Calculated properties

PET-OMat-S (machine-learned potential) predicts that Sn2WCrS8 [Pmm2] (remark: doubtful: the cells may differ in a second way, such as a distortion that only some of them made, so their differences needn't come from the stated change) has a volume of 21 Å³/atom.